Nb_Ga-substituted α-Ga₂O₃ (R-3c) at an Nb fraction of 1.56% on the Ga site, 6.5×10²⁰ cm⁻³, periodic neutral impurities, r2SCAN lattice of the undoped host, spin-orbit coupling neglected; TASK on r2SCAN geometries (remark: not checked against measurements); theoretical mean energy of the majority-spin Nb d level in the gap above the valence band edge 4.47 eV; theoretical bottom of the majority-spin Nb d level in the gap, above the valence band edge 4.47 eV; theoretical highest energy of the majority-spin Nb d-like gap state above the top of the valence band 4.47 eV; filling of the majority-spin Nb d level in the gap 99 %; Nb site-projected fraction of the majority-channel Nb d-like gap level 81 %